With r2SCAN+rVV10, we obtain for the reaction La-O + H2O → La-OH + H-O of one molecule with one La-O bond in amorphous phase of La2O3 (lowest found in a search over such bonds) (remark: barely checked against measurements; a learned potential made the glass; probably about 0.2 eV too low, to judge by coupled cluster on molecules; the search is unsure in glasses with a metal; the molecule may have easier ways to react; the attacked bond doesn't fully break) an ETS (vs. free gas + empty glass) of -1.46 eV.
With PBE0-D3(BJ) on r2SCAN+rVV10 geometries, we obtain for the reaction Si-O + H2 → Si-H + H-O of one molecule with one Si-O bond in amorphous phase of Si4O5N2 (at one 1.62 Å bond picked as typical, with the attacked Si bonded to 3 O and 1 N, and the leaving O to 2 Si at an angle of 124° to the bond) (remark: barely checked against measurements; a learned potential made the glass; probably about 0.2 eV too low, to judge by coupled cluster on molecules; the attacked bond doesn't fully break) an ETS (vs. free gas + empty glass) of 2.50 eV and a barrier to reaction from the molecule's energetically most favourable state beside the bond of 2.59 eV.
Calculations on the reaction Si-C + CH3OH → Si-OCH3 + H-C of one molecule with one Si-C bond in organosilicate glass (SiCOH) with 25% of its bridges as Si-CH2-Si (Si32C16O48H32 model) (at one 1.84 Å bond picked for a low product, with the attacked Si bonded to 3 O and 1 C, and the leaving C to 2 H and 2 Si at angles of 106°, 111° and 117° to the bond) with r2SCAN on r2SCAN+rVV10 geometries (remark: barely checked against measurements; the glass is a bond-switching model; probably about 0.2 eV too low, to judge by coupled cluster on molecules) yield an ETS (vs. free gas + empty glass) of 1.96 eV and a barrier to reaction from the molecule's energetically most favourable state beside the bond of 2.32 eV.
With PBE0-D3(BJ) on r2SCAN+rVV10 geometries, we obtain for the reaction Al-N + NH3 → Al-NH2 + H-N of one molecule with one Al-N bond in amorphous phase of Al3O3N (mean over 2 typical bonds) (remark: barely checked against measurements; a learned potential made the glass; probably about 0.2 eV too low, to judge by coupled cluster on molecules; the search is unsure in glasses with a metal; the molecule may have easier ways to react; at some sites the attacked bond doesn't fully break; at some sites it includes a lasting rearrangement of the glass) an ETS (vs. free gas + empty glass) of 3.21 eV.
With r2SCAN on r2SCAN+rVV10 geometries, we obtain for the reaction Si-O + NH3 → Si-NH2 + H-O of one molecule with one Si-O bond in amorphous phase of La2Si2O7 (at one 1.61 Å bond picked as typical, with the attacked Si bonded to 4 O, and the leaving O to 1 Si and 2 La at angles of 95° and 139° to the bond) (remark: barely checked against measurements; a learned potential made the glass; other bonds change too; probably about 0.2 eV too low, to judge by coupled cluster on molecules; the search is unsure in glasses with a metal; the attacked bond doesn't fully break) an ETS (vs. free gas + empty glass) of 2.52 eV.
Calculations on the reaction PH3(g) → PH2* + H* (dissociative adsorption) at two neighbouring top atoms (bare Si and bare Si) on 4H-SiC(0001) that is otherwise covered with H (0.98 nm² cell) with r2SCAN+rVV10 (remark: this method missed its lab check on barriers; a spin crossing wasn't calculated; its electronic state is in doubt) yield a transition state energy with respect to the isolated reactants of -0.94 eV.
With r2SCAN+rVV10, we obtain for the etch step (*N)3Si(NH2) + HCl(g) → (*N)3SiCl + NH3(g) (HCl replacing NH2) on amorphous Si3N4 with 4.3 NH2 and 4.3 NH per nm² (at the Si that starts bonded to N at 1.73, N at 1.73, N at 1.79 and N at 1.79 Å, whose 1.73 Å bond breaks, 1.16 nm² cell) (remark: this method missed its lab check on barriers; a higher saddle may lie on the way; its edge-sharing tetrahedra may be unusually reactive; one patch of a glass that a learned potential made; one site of one small amorphous model; the saddle covers only a later part of the step; the surface is metastable, as it has a lower form) a barrier height relative to the separated reactants of -0.14 eV.
With r2SCAN+rVV10, we obtain for the reaction C2H2(g) → C2H2* (addition to dangling bonds; one C atom bonds to each site) at two neighbouring rebonded atoms at a step's foot (bare Si and bare Si) on clean Si(001)-(2×1) with rebonded SB steps (4.73 nm² cell) (remark: this method missed its lab check on barriers; a barrierless path may exist; a higher saddle may lie on the way; a lower path may exist; the saddle may be that of another motion; the steps were kept buckled, though a level form with spins is lower in some methods) a transition state energy with respect to the isolated reactants of -0.80 eV.
With rev-vdW-DF2 on r2SCAN+rVV10 geometries, we obtain for the reaction Si-C + HBr → Si-Br + H-C of one molecule with one Si-C bond in non-crystalline SiC hydrogenated to 42 at.% H (cell formula Si40C44H60) (at one 1.9 Å bond picked for a low transition state, with the attacked Si bonded to 4 C, and the leaving C to 4 Si at angles of 84°, 104° and 136° to the bond) (remark: barely checked against measurements; the glass is a bond-switching model; probably about 0.2 eV too low, to judge by coupled cluster on molecules; the highest of 2 saddles) an ETS (vs. free gas + empty glass) of 0.48 eV.
Calculations on the reaction B-O + H2S → B-SH + H-O of one molecule with one B-O bond in borophosphosilicate glass (Si28B6P4O75, B:P:Si = 3:2:14) (at one 1.35 Å bond picked as typical, with the attacked B bonded to 3 O, and the leaving O to 1 B and 1 Si at an angle of 142° to the bond) with rev-vdW-DF2 on r2SCAN+rVV10 geometries (remark: barely checked against measurements; the glass is a bond-switching model; probably about 0.2 eV too low, to judge by coupled cluster on molecules) yield an ETS (vs. free gas + empty glass) of 1.78 eV and a barrier to reaction from the molecule's energetically most favourable state beside the bond of 1.86 eV.
Calculations on the reaction As-As + H2 → As-H + H-As of one molecule with one As-As bond in amorphous As2Se3 (at one 2.51 Å bond picked for a low transition state and as typical, with the attacked As bonded to 1 Se and 2 As, and the leaving As to 2 Se and 1 As at angles of 89° and 107° to the bond) with rev-vdW-DF2 on r2SCAN+rVV10 geometries (remark: barely checked against measurements; a learned potential made the glass; other bonds change too; probably about 0.2 eV too low, to judge by coupled cluster on molecules) yield an ETS (vs. free gas + empty glass) of 1.80 eV and a barrier to reaction from the molecule's energetically most favourable state beside the bond of 1.70 eV.
With r2SCAN on r2SCAN+rVV10 geometries, we obtain for the reaction Si-CH3 + CH3OH → Si-OCH3 + CH4 of one molecule with one Si-CH3 bond in organosilicate glass (SiCOH) with one methyl group to three Si (modelled as Si30C10O55H30) (at one 1.84 Å bond picked for a low transition state, with the attacked Si bonded to 3 O and 1 C, and the leaving C to 3 H and 1 Si at angles of 110°, 111° and 112° to the bond) (remark: barely checked against measurements; the glass is a bond-switching model; probably about 0.2 eV too low, to judge by coupled cluster on molecules) an ETS (vs. free gas + empty glass) of 1.55 eV and a barrier to reaction from the molecule's energetically most favourable state beside the bond of 1.79 eV.